## RhCu4 in R-3m
r2SCAN results
volume: 12.1 Å3/atom